First-principles data

Ca2Pt4GaSi3 (P-4m2); DFT (r2SCAN); formation energy: -1.0 eV per atom
Sr4MnRe2O12 (R-3m); r2SCAN+U shifted to the HSE06 gap; refractive index at 589 nm (across c): 1.92; refractive index at 589 nm (along c): 2.38
La8InAl7O24 (Pm-3m); DFT (r2SCAN); r2SCAN gap without the coupling: 3.84 eV
HfMnIr2 (Pmmm), Ir-193 Moessbauer spectrometry; DFT (r2SCAN); isomer shift against Ir metal (Ir): 0.65 mm/s